At the DFT (r2SCAN) level, CaLa8S12 in Cc, monoclinic shows a n(La 5d) per atom summed over filled states of 1.8, a n(La 4f) per atom summed over filled states of 0.2, a DOS-weighted average of E − EF over occupied La 4f states of -3.33 eV, a n(S 3p) per atom summed over filled states of 4.7 and a DOS-weighted average of E − EF over occupied S 3p states of -4.48 eV. At the DFT (r2SCAN) level, VNiB3 in Cmcm shows a net magnetization of 0.00 μB/atom. According to DFT (r2SCAN), Y4ZrN5 in I4/m, tetragonal (remark: metallic, and in good metals electrons carry most of the heat) has an electronic contribution to the thermal conductivity at 300 K (Wiedemann–Franz law) of 32 W/(m K), a K/μ of 1.34, a P-wave velocity VP of 7.79 km s⁻¹, a shear wave velocity of 4.76 km s⁻¹, a mean acoustic wave velocity of 5.26 km s⁻¹, a θ_Debye of 649 K and an amorphous limit of the lattice thermal conductivity of 1.7 W/(m K). At the DFT (r2SCAN) level, La2BiO5 in C2, monoclinic shows a n(La 5d) per atom summed over filled states of 1.1, a La 5d-band center vs. VBM (occupied states) of -2.20 eV, a n(La 4f) per atom summed over filled states of 0.2, a La 4f-band center vs. VBM (occupied states) of -1.22 eV, a n(Bi 6s) per atom summed over filled states of 1.4 and a Bi 6s-band center vs. VBM (occupied states) of -8.45 eV. According to DFT (r2SCAN), BaMgPd2 in Pmmn, orthorhombic has a hyperbolic window width of 0.00 eV and an avg. Im ε_inter for λ from 800 to 2500 nm of 24. At the DFT (r2SCAN) level, Ca3Cd2In in Cmmm, orthorhombic shows an unscreened intraband plasma energy of 5.77 eV, a lowest of the three principal unscreened plasma energies of 5.61 eV, a lowest bulk plasmon energy of 10.03 eV, a −ε′/ε″ (633 nm) of 0.22, a solar absorptance of an opaque sample of 32 % and a daylight transmittance of a 10 nm film of 35 %. At the DFT (r2SCAN) level, Ta2MoPd in P4/mmm, tetragonal shows a modulus of elasticity in shear of 74.9 GPa, an elastic modulus (E) of 202 GPa, a transverse contraction ratio of 0.35, a density of 14.1 g/cm3, a B of 225 GPa and a universal elastic anisotropy (AU) of 0.05. At the DFT (r2SCAN) level, BaCe2FeS5 in I4/mcm shows a fully spin-polarised energy range at the top of the valence band of 0.11 eV and an absolute difference between majority- and minority-spin CBM energies of 0.19 eV. At the DFT (r2SCAN) level, Rb2CoNp3O12 in R-3m, rhombohedral shows an effective hole mass parallel to the ab plane of 29 m_e. At the r2SCAN+rVV10 level, C6H4Cl2CuN2S in P21/m shows a C11 of 30.9 GPa, a C12 of 10.7 GPa, a C13 of 10.4 GPa, a C22 of 69.3 GPa, a C23 of 16.7 GPa and a C33 of 30.8 GPa. At the DFT (r2SCAN) level, MgZrPtGa in F-43m, cubic shows a density of states at the Fermi level of 0.37 per eV per atom. At the DFT (r2SCAN) level, Pt7In in Fm-3m shows a B0 of 244 GPa. According to DFT (r2SCAN), NdSe2 in P4/nmm has an ε2^inter(0.5 eV) of 1.3, an ε2^inter(0.75 eV) of 0.51, an ε2^inter(1 eV) of 0.59, an ε2^inter(1.25 eV) of 0.79, an ε2^inter(1.5 eV) of 1.1 and an ε2^inter(2 eV) of 1.6. According to DFT (r2SCAN), Na6BeO4 in P63mc has a calculated direct band gap of 2.75 eV. According to DFT (r2SCAN), Y2AsO in R-3m, rhombohedral has a n(Y 4d) per atom summed over filled states of 1.9, a DOS-weighted average of E − EF over occupied Y 4d states of -3.50 eV, a n(As 4s) per atom summed over filled states of 1.4, a DOS-weighted average of E − EF over occupied As 4s states of -11.32 eV, a n(As 4p) per atom summed over filled states of 3.9 and a DOS-weighted average of E − EF over occupied As 4p states of -3.21 eV. According to DFT (r2SCAN), La5Sn2Ge in Pbam, orthorhombic has a total ms (with SOC) of 2.76 μB per formula unit.